DFT results

Li₂SeO₄·H₂O in #4; r2SCAN; d33,max: 16.0 pC/N; maximum longitudinal piezoelectric constant e33: 0.77 C m⁻²; largest transverse piezoelectric stress coefficient e31,f of a film clamped in plane: 0.45 C m⁻²; piezoelectric voltage coefficient g33 along the direction of its maximum: 234.0 mV m/N; maximum energy harvesting figure of merit e31,f²/ε: 4.4 GPa; maximum shear piezoelectric coefficient: 15.6 pC/N